Calculated properties

BaSrAgSbO6 in I-4, #82 was studied in LAK, where its volume per atom equals 14 Å³ per atom.
RhPt2Cu5 in I4/mmm, #139 was studied in vdW-DF3-opt1, where its volume per atom equals 13 Å³ per atom.
Within MACE-MPA-0 (machine-learned potential), Nb8ReWMo2 in C2/m, #12 is found to have a volume per atom of 17 Å³ per atom.
Within HSE, BaLaSb in I4/mmm, #139 is found to have a volume per atom of 39 Å³ per atom.
Within EAM (force field), CuAl5 in Pmmm, #47 is found to have a volume per atom of 15 Å³ per atom.
Within r²SCAN, Ba4MgIn in P4/mmm is found to have a volume per atom of 49 Å³ per atom.
Within PET-OMat-S (machine-learned potential), HfZr2Ni4Ge2Si2 in Immm, #71 is found to have a volume per atom of 15 Å³ per atom.
AlSiO3 in P-31m, #162 was studied in r²SCAN, where its volume per atom equals 11 Å³ per atom.
AlInB8P6Sb4 in Pm, #6 was studied in r2SCAN+rVV10, where its volume per atom equals 16 Å³ per atom.
La6AuIn2 in P-62m, #189 was studied in GGA-PBEsol, where its volume per atom equals 30 Å³ per atom.
Within GGA-PBEsol, Fr2PdBr6 in Fm-3m, #225 is found to have a volume per atom of 34 Å³ per atom.
Within r²SCAN, LaGa3 in C2/m is found to have a volume per atom of 22 Å³ per atom.
Within PET-MAD-S 1.6 (machine-learned potential), Ca8Mg2In in Imm2, #44 is found to have a volume per atom of 36 Å³ per atom.
B2Si2Ge2AsP in P-4, #81 was studied in GGA-PBEsol, where its volume per atom equals 16 Å³ per atom.
Within r2SCAN+rVV10, Hf2ZrTiN4 in R-3m, #166 is found to have a volume per atom of 11 Å³ per atom.
LiNbCoAl in F-43m, #216 was studied in r2SCAN+rVV10, where its volume per atom equals 13 Å³ per atom.